We ran GGA-PBEsol on monoclinic Mn7Ga2O6 (C2/m, No. 12) and found that its net magnetization is 1.48 μ_B/atom.